First-principles data

F-terminated α-Al2O3(0001) (15.3 F/nm²), ligand transfer F* + AlCl2(CH3) → Cl* + AlFCl(CH3), which hands Cl to a top Al atom (originally bonded to 3 O and 3 F), 1.37 nm² surface cell / r2SCAN+rVV10 (remark: this method missed its lab check on barriers; a surface atom is also pulled from its site; the product has a lower form) / largest cumulative energy rise from any state to a later one on the reaction and desorption pathway 3.02 eV